DFT results

At the DFT (PBEsol) level, ordered Ge1.5Si1.5N4 [C2] (+3% (001) biaxial strain) shows a longest Si–neighbour distance in the first coordination sphere of 1.800 angstrom and a strain perpendicular to the (001) plane of -1.755 %.
At the DFT (PBEsol) level, ordered Si0.5Sn0.5 [Fm-3m] (remark: doubtful) shows a DOS within ~0.2 eV of EF of 0.516 states/eV per atom.
At the WC level, a two-dimensional (2D) nanosheet of VSnSe4 shows a DOS within ~0.2 eV of EF of 0.464 states/eV per atom.
According to GW (G₀W₀@PBE), zinc blende aluminum arsenide has a calculated smallest direct gap of 2.732 eV. Experiment gives it a smallest direct gap of 3.13 eV (Gamma-Gamma).